Simulation summary

| Formula | Symmetry | System | Theory | Remark | Result |
|---|---|---|---|---|---|
| Al$_4$Ca (1 0 0) | I4/mmm, #139 | 10.7 Å thick | PBEsol+D3 | - | near-Fermi-level density of states (DOS, window half-width ≈ 0.2 eV) 0.350 states/eV per atom |
| W2CoNi | C2/m | (010) surface, 5.5 Å film | GGA-PBEsol | - | near-Fermi-level density of states (DOS, window half-width ≈ 0.2 eV) 1.153 states/eV per atom; spin polarization ratio near the Fermi energy -7.33 %; maximum spin magnetic moment on a single atom 0.757 Bohr magnetons |
| HfNbSi$_6$Ti | Imm2, #44 | - | MS-B86bl | - | near-Fermi-level density of states (DOS, window half-width ≈ 0.2 eV) 0.540 states/eV per atom |
| TaCuZn2 | P4mm | - | r2SCAN+D3(BJ) | - | near-Fermi-level density of states (DOS, window half-width ≈ 0.2 eV) 0.375 states/eV per atom; mean magnitude of the group velocity on the Fermi surface 6.876 10⁵ m/s |
| C$_2$NbTa$_2$W (11$\bar{2}$0) | P3m1, #156 | 7.7 Å thick | HSE | - | near-Fermi-level density of states (DOS, window half-width ≈ 0.2 eV) 0.424 states/eV per atom |
| CoIrNiRh (11$\bar{2}$0) | R3m, #160 | 7.9 Å thick | HSE | - | near-Fermi-level density of states (DOS, window half-width ≈ 0.2 eV) 0.367 states/eV per atom; spin polarization ratio near the Fermi energy -4.14 %; maximum spin magnetic moment on a single atom 2.266 Bohr magnetons |
| GaMn$_2$Zn (1 1 0) | Fm$\bar{3}$m, #225 | 6.2 Å thick | r2SCAN+rVV10 | - | near-Fermi-level density of states (DOS, window half-width ≈ 0.2 eV) 0.600 states/eV per atom; spin polarization ratio near the Fermi energy -48.68 %; maximum spin magnetic moment on a single atom 4.115 Bohr magnetons |
| NTa$_2$Zr | P4/nmm, #129 | - | BEEF-vdW | - | near-Fermi-level density of states (DOS, window half-width ≈ 0.2 eV) 0.660 states/eV per atom |
| AgGaSc (1 0 0) | Immm, #71 | 8.9 Å thick | r2SCAN+D3(BJ)-ATM | - | near-Fermi-level density of states (DOS, window half-width ≈ 0.2 eV) 0.720 states/eV per atom |
| Mg2ScSn3 | - | (100) film, about 9 Å thick ({110} on the underlying tetragonal axes), with Cd for the outermost Mg | HISS | doubtful | near-Fermi-level density of states (DOS, window half-width ≈ 0.2 eV) 0.493 states/eV per atom |
| CoNiSn$_4$ | R$\bar{3}$m, #166 | - | r2SCAN+rVV10 | - | near-Fermi-level density of states (DOS, window half-width ≈ 0.2 eV) 0.337 states/eV per atom |
| ordered Hf$_{0.5}$Ti$_{0.5}$N (0 0 1) | I4$_1$/amd, #141 | 6.5 Å thick | LDA | - | near-Fermi-level density of states (DOS, window half-width ≈ 0.2 eV) 0.412 states/eV per atom |
| IrCo7Ni2 | C2/m | (100) surface, 12.5 Å film | HSE | - | near-Fermi-level density of states (DOS, window half-width ≈ 0.2 eV) 0.302 states/eV per atom; spin polarization ratio near the Fermi energy -8.51 %; maximum spin magnetic moment on a single atom 2.188 Bohr magnetons |
| IrPt$_3$ (1 0 0) | P4/nmm, #129 | 8.2 Å thick | GGA-PBEsol | - | near-Fermi-level density of states (DOS, window half-width ≈ 0.2 eV) 1.682 states/eV per atom |
| orthorhombic CaNbO$_3$ (1 0 0) | - | 5.6 Å thick | HSE | - | near-Fermi-level density of states (DOS, window half-width ≈ 0.2 eV) 0.319 states/eV per atom |
| Pd2Sn4Sb | R-3m | - | HSE | - | near-Fermi-level density of states (DOS, window half-width ≈ 0.2 eV) 0.442 states/eV per atom |
| Ba2AgO4 | I4/mmm | (001) surface, 19.3 Å film | HSE | - | near-Fermi-level density of states (DOS, window half-width ≈ 0.2 eV) 0.066 states/eV per atom |
| B2 AlY (1 1 0) | - | 5.0 Å thick | r²SCAN | - | near-Fermi-level density of states (DOS, window half-width ≈ 0.2 eV) 0.709 states/eV per atom |
| Cu$_2$LaY (1 1 0) | Fm$\bar{3}$m, #225 | 7.5 Å thick | r²SCAN | doubtful | near-Fermi-level density of states (DOS, window half-width ≈ 0.2 eV) 0.915 states/eV per atom |
| AlB$_2$ | - | (11$\bar{2}$0) slab, roughly 8 angstroms thick | MS-PBEl | - | near-Fermi-level density of states (DOS, window half-width ≈ 0.2 eV) 0.194 states/eV per atom |
| OZn$_2$Zr$_3$ (0 0 1) | P4$_1$32, #213 | 7.2 Å thick | optPBE-vdW | - | near-Fermi-level density of states (DOS, window half-width ≈ 0.2 eV) 0.821 states/eV per atom |
| Al$_4$NiSi$_2$Y$_2$ (1 0 1) | I4/mmm, #139 | 8.0 Å thick | vdW-DF2 | doubtful | near-Fermi-level density of states (DOS, window half-width ≈ 0.2 eV) 0.497 states/eV per atom |
| CuPt$_2$Y (1 0 0) | I4/mmm, #139 | 10.2 Å thick | LDA | doubtful | near-Fermi-level density of states (DOS, window half-width ≈ 0.2 eV) 0.480 states/eV per atom |
| CHf$_2$NZr$_2$ | Cmmm, #65 | - | GGA-PBEsol | - | near-Fermi-level density of states (DOS, window half-width ≈ 0.2 eV) 0.558 states/eV per atom; shear modulus (VRH average) 102.2 GPa; E$_{VRH}$ 259.2 GPa; VRH Poisson's ratio 0.269; longitudinal sound velocity v$_l$ (polycrystalline) 5.718 km s⁻¹; v$_t$ (polycrystal) 3.216 km s⁻¹ |
| Cu$_2$Mg$_3$Rh | - | (110) slab, ≈9 Å thick, Mg → In substitution at the outermost Mg sites | HSE | doubtful | near-Fermi-level density of states (DOS, window half-width ≈ 0.2 eV) 0.292 states/eV per atom |
| Ga$_2$In$_2$IrSr (0 0 1) | Pmma, #51 | 14.5 Å thick | r²SCAN | - | near-Fermi-level density of states (DOS, window half-width ≈ 0.2 eV) 0.457 states/eV per atom |
| BNTi$_2$ (1 0 0) | Cmcm, #63 | 7.8 Å thick | r²SCAN | - | near-Fermi-level density of states (DOS, window half-width ≈ 0.2 eV) 0.477 states/eV per atom |
| CoSn4 | P4/nbm | (100) surface, 12.4 Å film | GGA-PBEsol | doubtful | near-Fermi-level density of states (DOS, window half-width ≈ 0.2 eV) 0.530 states/eV per atom |
| CuGa$_2$LaZn (1 0 0) | I$\bar{4}$m2, #119 | 6.4 Å thick | GGA-PBEsol | doubtful | near-Fermi-level density of states (DOS, window half-width ≈ 0.2 eV) 0.677 states/eV per atom |
| AsPd$_2$Te (1 0 0) | P2$_1$/c, #14 | 8.1 Å thick | r²SCAN | - | near-Fermi-level density of states (DOS, window half-width ≈ 0.2 eV) 0.393 states/eV per atom |
| Cu$_2$MnRh$_5$ | I4/mmm, #139 | - | r²SCAN | - | near-Fermi-level density of states (DOS, window half-width ≈ 0.2 eV) 1.102 states/eV per atom; spin polarization ratio near the Fermi energy 40.06 %; maximum spin magnetic moment on a single atom 3.708 Bohr magnetons |
| Au$_2$PdTi (1 0 0) | Pmmn, #59 | 7.0 Å thick | WC | - | near-Fermi-level density of states (DOS, window half-width ≈ 0.2 eV) 0.867 states/eV per atom |